Computed values

Task: estimate the rev-vdW-DF2 result for the band of the antisymmetric C-H stretch of CH3 bonded to N (the higher in wavenumber of 2 such; 5 modes per cell) at the reacting site after the step O-SiMe3* + Sn(NMe2)4 → O-Sn(NMe2)3* + SiMe3(NMe2) (earlier: SiMe3(NMe2) binds at O-H and loses NMe2 as HNMe2) on α-cristobalite SiO2(101) with 4.9 single silanols per nm² (1.6 nm² cell) (remark: the product may have lower forms).
Answer: mean length of the stretching bonds 1.101 Å